First-principles data

DFT (PBEsol) predicts that AuAlSiSe4 (I-4) has a lowest ω_opt(Γ) (< 0 if imaginary) of 37.05 cm^-1, a mean high-frequency relative permittivity of 9.071 and an orientationally averaged refractive index in the long-wavelength limit of 3.012.
Stillinger-Weber (force field) predicts that tetragonal HgZn4STe4 (I-4, No. 82) has a lowest ω_opt(Γ) (< 0 if imaginary) of 73.22 cm^-1.
MACE-MPA-0 (machine-learned potential) predicts that tetragonal LiAgB2O4 (I-4, No. 82) has a lowest ω_opt(Γ) (< 0 if imaginary) of 130.2 cm^-1.
r2SCAN meta-GGA gives D022 VNi3 (I4/mmm, No. 139) (uniaxially strained by -0.8% along [001]) a lowest ω_opt(Γ) (< 0 if imaginary) of 216.0 cm^-1.
PET-OMAD-S (machine-learned potential) gives cubic LiHfRhPb (F-43m, No. 216) a lowest ω_opt(Γ) (< 0 if imaginary) of 125.1 cm^-1, a mean phonon thermal conductivity κ_ph at a temperature of 300 K of 5.789 W/(m·K) and a mean phonon thermal conductivity κ_ph at 300 K, excluding phonon-isotope scattering of 5.826 W/(m·K).
EAM (force field) gives cubic Pt7Pd (Fm-3m, No. 225) a lowest ω_opt(Γ) (< 0 if imaginary) of 69.73 cm^-1.
HSE06 hybrid DFT gives tetragonal LuZnNO (P4/mmm, No. 123) a lowest ω_opt(Γ) (< 0 if imaginary) of -132.7 cm^-1.
HSE06 hybrid DFT gives rhombohedral Zn3In2O6 (R3m, No. 160) a lowest ω_opt(Γ) (< 0 if imaginary) of 56.07 cm^-1.
r2SCAN meta-GGA gives trigonal ScInAlN3 (P3m1, No. 156) (4 GPa) a lowest ω_opt(Γ) (< 0 if imaginary) of 141.2 cm^-1, a mean phonon thermal conductivity κ_ph at a temperature of 300 K of 11.33 W/(m·K), a lattice thermal conductivity perpendicular to the c axis at 300 K of 11.89 W/(m·K), a c-axis component of the lattice thermal conductivity tensor at 300 K of 10.22 W/(m·K) and a mean phonon thermal conductivity κ_ph at 300 K, excluding phonon-isotope scattering of 11.34 W/(m·K).
SOGGA gives tetragonal CaMgZn2Al (I-4m2, No. 119) (+1.5% (001) biaxial strain, out-of-plane dimension fixed) a lowest ω_opt(Γ) (< 0 if imaginary) of 105.4 cm^-1.
HISS gives trigonal RaCd2Bi2 (P-3m1, No. 164) a lowest ω_opt(Γ) (< 0 if imaginary) of 32.11 cm^-1.
HSE06 hybrid DFT gives orthorhombic HfGa2 (Cmcm, No. 63) a lowest ω_opt(Γ) (< 0 if imaginary) of 69.66 cm^-1.